Task: estimate the HSE06 result for B on C's site next to Be on C's site in C (space group Fd-3m) (charge 0, spin 1/2, about Cs symmetry, nucleus: C with 3 C at 1.49 to 1.54 Å and 1 Be at 1.60 Å, 2.76 Å from the atom with the most spin, mean of 2 alike) (remark: probably depends on the cell's size).
Answer: A<sub>iso</sub>(¹³C) 9.39 MHz, axial component b of the carbon-13 hyperfine tensor (A∥ = a + 2b) 7.61 MHz, integrated spin magnetization in the atom's Voronoi volume 0.055 electrons, s-orbital spin population in the atom's PAW sphere 0.003 electrons and p-orbital spin population in the atom's PAW sphere 0.038 electrons

Q: What does PBEsol on HSE06 geometries give for a Cu dopant on a Si site (Cu<sub>Si</sub>) in zinc blende silicon carbide (3C polytype, charge +1, spin 1, about C3v symmetry, nucleus: C with 4 Si at 1.89 Å, 4.73 Å from the atom with the most spin, mean of 3 alike)?
A: The A<sub>iso</sub>(¹³C) is 2.51 MHz, the axial component b of the carbon-13 hyperfine tensor (A∥ = a + 2b) is 1.45 MHz and the integrated spin magnetization in the atom's Voronoi volume is 0.024 electrons.